Computed values

* PbSnCd2Se4 (R3m): r2SCAN theoretical band gap 0.3 eV